Crystal; Symmetry; Case; Method; Result
monoclinic Sr4MgZnSb4; Cm, monoclinic; ε_biax = +1.5% in the (001) plane, all other strains zero; GW (G0W0@PBEsol); calculated bandgap energy 1.18 eV
orthorhombic Nb2PtLi3; Pmm2, orthorhombic; -; SCAN; DOS within ~0.2 eV of E_F 0.543 states/eV per atom
tetragonal Fe5Pb; P4/mmm, tetragonal; alternating spin-up and spin-down (110) planes; DFT (PBEsol); "DOS within ~0.4 eV of E_F 1.391 states/eV per atom; maximum site-projected spin moment 2.090 Bohr magnetons; energy relative to the ferromagnetically initialized state 170.2 meV per Fe atom"
cubic TiRuRhAl; F-43m, cubic; -; PET-OMat-S (machine-learned potential); formation energy -0.95 eV atom⁻¹